First-principles data

According to r2SCAN molecular dynamics, the recoil ejection of Br from the surface of hydroxylated monoclinic HfO2(001), with 7.6 bridging OH per nm², then modified (OH replaced by Br: 0.9 per nm²) (kick along the outward normal to the Br atom, which has 1 Br-Hf bond to the surface and is outermost, 1.06 nm² cell at 0 K) (remark: not checked against measurements; it probably comes clear as an ion, and the cost of making it neutral is counted) has a minimum recoil kinetic energy needed to escape the surface of 5.68 eV and a recoil threshold in units of the frozen-atom removal energy of 1.09.
At the r2SCAN molecular dynamics level, the recoil ejection of H from the surface of modified H:Si(110), 1 ML H on top Si sites plus 9.6 H per nm² (kick along the outward normal to the H atom, which has 1 H-Si bond to the surface and is outermost, 1.25 nm² cell at 0 K) (remark: this method missed its lab check on differences between elements' cohesive energies) shows a minimum recoil kinetic energy needed to escape the surface of 3.83 eV and a recoil threshold in units of the frozen-atom removal energy of 1.03.